First-principles data

Q: What does MACE-MPA-0+D3(BJ) (machine-learned potential) give for a sheet of WMoSe4?
A: The mean in-plane Young's modulus of the sheet is 123.9 N/m.

Task: estimate the PET-MAD-S 1.6 (machine-learned potential) result for a sheet of ZrS3.
Answer: mean in-plane Young's modulus of the sheet 88.29 N/m

Task: estimate the PBEsol result for a sheet of BiKCl4.
Answer: mean in-plane Young's modulus of the sheet 14.24 N/m

Q: What does PBE give for a sheet of MoTe2?
A: The mean in-plane Young's modulus of the sheet is 78.25 N/m.

Q: What does PBEsol give for a sheet of PtSSe?
A: The mean in-plane Young's modulus of the sheet is 73.50 N/m.

Q: What does MACE-MPA-0 (machine-learned potential) give for a sheet of GeO?
A: The mean in-plane Young's modulus of the sheet is 32.73 N/m.

Task: estimate the PBE result for a sheet of GaSe.
Answer: mean in-plane Young's modulus of the sheet 66.20 N/m

Task: estimate the PBEsol result for a sheet of Ge2NBr.
Answer: mean in-plane Young's modulus of the sheet 70.23 N/m

Q: What does PET-OMat-S (machine-learned potential) give for a sheet of MoWTe4?
A: The mean in-plane Young's modulus of the sheet is 76.50 N/m.

Task: estimate the PET-OMAD-S (machine-learned potential) result for a sheet of InSe.
Answer: mean in-plane Young's modulus of the sheet 21.00 N/m